Task: estimate the r2SCAN molecular dynamics result for the recoil ejection of HfS from the surface of HfO2(-111) (monoclinic phase), bare surface modified by O → S exchange at 3.1 nm⁻² (kick along the outward normal to the group HfS as a whole with ligands that it shared with its neighbours, which has 4 Hf-O, 1 Hf-S and 1 S-Hf bonds to the surface and whose Hf lies 1.48 Å below the highest atom, 1.31 nm² cell at 0 K, one trajectory after a recoil of 17.27 eV, the departing fragment being the kicked atoms with any ligands that hung on them, less any that have broken away) (remark: may be off, as the trajectory didn't conserve energy well).
Answer: magnetic moment within the departing fragment's atomic spheres (at 140.83 fs) 0.00 μB, magnetic moment within the departing fragment's atomic spheres (at 182.83 fs) 0.00 μB, magnetic moment within the departing fragment's atomic spheres (at 245.82 fs) 0.00 μB and magnetic moment within the departing fragment's atomic spheres (at 314.82 fs) 0.00 μB

Q: What does DFT-LDA give for Ruddlesden-Popper Sr5Ti4O13 in which La occupies 2 of the Sr sites and Al occupies 2 of the Ti sites in each 2-formula-unit cell (lowest arrangement found, stress-free, space group P-1, the ideal Ruddlesden-Popper cell's axes a ≤ b, single domain at 0 K and fixed strain) (remark: the same calculation in r2SCAN+rVV10 missed its lab check)?
A: The permittivity between fields of ±1 MV/cm (along b) is 58.8, the polarization induced by 1 MV/cm (along b) is 5.12 μC/cm² and the energy density stored at 1 MV/cm (along b) is 2.53 J/cm³.

Task: estimate the CCSD(T)//ωB97X-D3(BJ) result for gaseous Se(CF3)2 (name: bis(trifluoromethyl)selenium) (remark: not checked against measurements).
Answer: adiabatic ionization energy 10.19 eV, adiabatic electron affinity 0.76 eV and anion vertical detachment energy 2.55 eV

Q: What does r2SCAN+rVV10 give for initially bare (110)-oriented rutile GeO2 after replacement of 0.9 × 10¹⁴ O atoms/cm² with 2 F per atom removed (1.07 nm² cell) (remark: sensitive to the slab's thickness)?
A: The highest occupied level of the slab's upper half (relative to vacuum) is -8.51 eV and the lowest unoccupied level of the slab's upper half (relative to vacuum) is -6.17 eV.

Task: estimate the GGA-PBEsol result for the perovskite phase of NaTaO3 ((001) film at +2% biaxial strain, space group Cm, pseudocubic axes a ≤ b, single domain at 0 K and fixed strain) (remark: the same calculation in r2SCAN+rVV10 missed its lab check; the cell is polar, so this may be a frozen ferroelectric's response; the soft mode is very sensitive to the pseudopotentials).
Answer: permittivity between fields of ±1 MV/cm (normal to the film) 80.4, polarization induced by 1 MV/cm (normal to the film) 7.03 μC/cm² and energy density stored at 1 MV/cm (normal to the film) 3.44 J/cm³

Q: What does ωB97M-V//ωB97X-D3(BJ) give for the gas-phase oxidative addition Pt(acac)2 + CH3CH2I → Pt(C2H5)(acac)2I (acac: acetylacetonate)?
A: The Eckart tunneling factor at the highest transition state (100 °C) is 1.1, the Eckart tunneling factor at the highest transition state (200 °C) is 1, the Eckart tunneling factor at the highest transition state (300 °C) is 1 and the Eckart tunneling factor at the highest transition state (400 °C) is 1.

Task: estimate the ωB97M-V/SMD//B3LYP-D4 result for aqueous-phase acid hydrolysis by H3O⁺ of the Si–O linkage in zirconium silicate modeled as the cluster SiF3-OZr(OH)3 (3 further explicit waters, etchant at 1 mol/L, associative path) (remark: this method missed its lab check; the metal has fewer neighbors than in many solids, so may react far more easily than its film; the metal may hold too few waters; forms with a further bridge, which can be much lower, were left out).
Answer: gas-phase electronic part of the Gibbs energy barrier at 25 °C 94.5 kJ/mol, continuum solvation part of the Gibbs energy barrier at 25 °C -45.5 kJ/mol, zero-point part of the Gibbs energy barrier at 25 °C -3.1 kJ/mol, thermal enthalpy part of the Gibbs energy barrier at 25 °C -8.0 kJ/mol and entropic (-TΔS) part of the Gibbs energy barrier at 25 °C 19.0 kJ/mol

Task: estimate the r2SCAN with a full core hole result for an O atom (neighbours Ga at 1.80 Å (which has 4 O), Zn at 1.95 Å (4 O), Zn at 1.98 Å (4 O); 3.4 Å from the defect) at an O vacancy (charge 0; the missing O was bonded to 2 Ga and 1 Zn; nearest metals Ga at 1.5 Å, Ga at 1.7 Å, Zn at 2.5 Å, Ga at 3.5 Å and Ga at 3.8 Å) in gallium zinc oxide (amorphous, 1 Ga per 1 Zn) (1 eV broadening, energy scale calibrated to ZnO's measured peak) (remark: such values missed their lab check; a learned potential made the glass).
Answer: onset of the O K-edge absorption (where the cross-section reaches 0.25 Mb) 531.96 eV, centroid of the O K-edge absorption (over 528 to 548 eV) 538.71 eV, peak energy of the O K-edge absorption (1st of 4 peaks) 533.4 eV, peak energy of the O K-edge absorption (2nd of 4 peaks) 536.6 eV, peak energy of the O K-edge absorption (3rd of 4 peaks) 537.9 eV and peak energy of the O K-edge absorption (4th of 4 peaks) 543.5 eV

Q: What does transition-state theory on r2SCAN+rVV10 give for a single W adatom on Cu(111) with a quarter monolayer of S (remark: not checked against measurements; the added element's arrangement is assumed; the prefactor is assumed, and may be tenfold off)?
A: The rate per path of hopping in the easiest direction (25 °C) is 2e-18 s⁻¹, the rate per path of hopping in the easiest direction (100 °C) is 3.4e-12 s⁻¹ and the rate per path of hopping in the easiest direction (250 °C) is 4.6e-05 s⁻¹.

Q: What does DD-PBE0 on HSE06 geometries give for the N_P–V_P center in zinc-blende InP (charge 0, spin 1/2, about C1 symmetry, nucleus: P with 4 In at 2.54 to 2.58 Å, 6.64 Å from the atom with the most spin) (remark: this charge is never the stable one)?
A: The net spin on the atom (in its Voronoi cell) is 0.024 electrons.

Task: estimate the optB88-vdW//rev-vdW-DF2 result for the reaction Rh(cod)(Cp)* → Rh(cod)* + (Cp)* on Rh(211) precovered with 7.3 CO per nm² (1.78 nm² cell, cod: 1,5-cyclooctadiene) (remark: the same calculation in rev-vdW-DF2 missed its lab check on clean surfaces' barriers).
Answer: energy of the transition state relative to the gas-phase reactant -1.81 eV and energy of the transition state less that on the clean surface, both relative to the gas 1.07 eV

Q: What does GGA-PBEsol give for Mn diffusion along the coincidence interface of Cu(111) with bcc Ta(110) (matched at 14:10 surface cells, rotated by 10.2°, Ta strained by 3.1% and -2.7%) (remark: the same calculation in r2SCAN missed its lab check; an idealized interface)?
A: The energy of the substitutional Mn above the most stable state of Mn there is 0.00 eV, the energy of the pair of substitutional Mn and a vacancy on Cu sites above the most stable state of Mn there is 0.58 eV and the energy of the Mn interstitial or interstitialcy above the most stable state of Mn there is 1.74 eV.

Task: estimate the rev-vdW-DF2//r2SCAN+rVV10 result for the etch step (*F)2(*O)(*OH)2AlF → the surface without it + AlF3(g) (AlF3 leaving; once the site has reacted with 3 HF) on bare α-Al2O3(1-102) (1.22 nm² cell) (remark: not checked against measurements; it's only for a move to another site; other bonds change too).
Answer: reaction energy (to the adsorbed products, before desorption) 0.36 eV

Task: estimate the r²SCAN result for an O atom (bonded to 2 In and 1 Ga; 2.44 Å from the defect) at an O vacancy holding one H (charge -1; as H on metal; the missing O was bonded to 4 In; nearest metals In at 2.1 Å, In at 2.1 Å, In at 2.5 Å, In at 2.6 Å and In at 2.8 Å) in non-crystalline In–Ga–Zn oxide with [In]:[Ga]:[Zn] = 3:1:1 (remark: not checked against measurements; a learned potential made the glass; it may ionize in a larger cell; metals trap two of the electrons, and in HSE06 such forms are almost never as stable as charge +1; without the cell's charged background, about 0.2 eV higher per unit of positive charge; with the core hole its sign may differ).
Answer: initial-state O 1s binding-energy shift (relative to its element's mean in the defect-free film) -0.22 eV and initial-state O 1s binding-energy shift (relative to the same atom without the defect) 0.05 eV

Task: estimate the r²SCAN result for an In atom (bonded to 6 O; 3.80 Å from the defect) at an O vacancy holding one H (charge +1; as H on metal; the missing O was bonded to 1 In, 1 Ga and 1 Zn; nearest metals Ga at 1.7 Å, In at 2.0 Å, Zn at 3.2 Å, Ga at 3.2 Å and In at 3.7 Å) in non-crystalline In–Ga–Zn oxide with [In]:[Ga]:[Zn] = 3:2:1 (remark: such values missed their lab check, which had only other elements; a learned potential made the glass; includes a lasting rearrangement of the glass).
Answer: quadrupole coupling C_Q of ¹¹⁵In 113 MHz and field-gradient asymmetry η 0.74

Task: estimate the r2SCAN+rVV10 result for Mn_6 cluster adsorbed on Mo(110) (lowest form found, unreacted with the surface) (remark: this method missed its lab check).
Answer: binding energy per atom against isolated adatoms (positive if bound) 0.30 eV, energy to detach one atom as an isolated adatom 0.43 eV, binding energy per atom against free atoms (positive if bound) 3.61 eV, energy to split into adsorbed clusters of 4 and 2 atoms 0.67 eV and energy to split into adsorbed clusters of 3 and 3 atoms 0.74 eV